First-principles data

Crystal & Symmetry & System & Theory & Result \\
\hline
κ-Co3AlC & Pm-3m & (111) surface, ending in half a plane of C over Co3Al & r2SCAN & outward relaxation of surface C atoms relative to the slab center -0.09 Å \\
Sr6Sc2Al4O15 & C2 & (201) surface, ending in half a plane of SrO over SrAlO & r2SCAN & outward relaxation of surface Sr atoms relative to the slab center -0.03 Å; outward relaxation of surface O atoms relative to the slab center -0.03 Å \\
Pt2 Si2 Y3 & Cmcm & (021) slab, a half-occupied layer of Pt termination above Y & r2SCAN & outward relaxation of surface Pt atoms relative to the slab center -0.60 Å \\
orthorhombic thallium monoiodide & - & (001) slab, TlI termination above TlI & r²SCAN+rVV10 & outward relaxation of surface Tl atoms relative to the slab center -0.11 Å; outward relaxation of surface I atoms relative to the slab center -0.01 Å \\
ordered Sn$_{0.5}$Ge$_{0.5}$F$_3$ & Fm$\bar{3}$m & (111) slab, a half-occupied layer of Sn termination above 3 F & r2SCAN & outward relaxation of surface Sn atoms relative to the slab center -1.42 Å \\
A15 Nb$_3$Bi & - & (211) slab, Nb termination above NbBi & r2SCAN & outward relaxation of surface Nb atoms relative to the slab center -0.35 Å \\
Chevrel phase HoMo$_6$Se$_8$ & - & (01$\bar{1}$2) slab, Se termination above Se and Mo & r2SCAN & outward relaxation of surface Se atoms relative to the slab center 0.14 Å \\
Cs1 O1 S2 V2 & P4/mmm & (102) slab, a half-occupied layer of V termination above S & r2SCAN & outward relaxation of surface V atoms relative to the slab center -0.60 Å \\